According to r2SCAN+rVV10, a tungsten(110)/divanadium carbide (111) stack has an interfacial work of separation of 4.75 J m-2, a work of adhesion (capped at twice the metal surface energy) of 4.75 J m-2, a wetting angle θ of 78 ° and an interfacial distance of 1.68 Å.
At the r2SCAN+rVV10 with HSE06 band edges level, Zr₃GeO₈(001) covered by tellurium dioxide (100) shows a valence band discontinuity ΔE_v (positive if higher in TeO₂) of 1.72 eV and a conduction band discontinuity ΔE_c (positive if higher in TeO₂) of 0.13 eV.
According to r2SCAN+rVV10, an iridium(111)/hafnium germanate (112) stack (remark: this method failed a lab check: a work of adhesion's change between two substrates) has an interfacial work of separation of 1.74 J m-2, a work of adhesion (capped at twice the metal surface energy) of 1.74 J m-2 and a wetting angle θ of 114 °.
At the r2SCAN with HSE06 band edges level, Lu₃Si₅ on a silicon(111) substrate, with Mo segregated at the interface (remark: this method failed its lab check) shows a φ_Bn of 0.31 eV and a φ_Bp of 0.81 eV.
At the r2SCAN+rVV10 with HSE06 band edges level, 1L-TiS₃ supported on Td-MoTe₂ (remark: this method failed a lab check: a barrier's change between two contacts, against spectra) shows a φ_Bn of 0.319 eV and a φ_Bp of 0.796 eV.
According to r2SCAN+rVV10, the monoclinic HZO(102)/gold(111) interface (remark: an idealized interface; this method failed its lab check) has an inverse interfacial capacitance density at fixed ionic positions of 2.5 m²/F and a clamped-ion EOT penalty of 0.9 Å.
According to r2SCAN+rVV10 with HSE06 band edges, MoS2 on MoSi2N4 has a conduction band discontinuity ΔE_c (positive if higher in MoS₂) of -0.567 eV.
At the r2SCAN+rVV10 level, Fm-3m Ag(111) on R-3c Al2O3(01-12) (remark: this method failed a lab check: work of separation) shows an interfacial work of separation of 0.87 J m-2.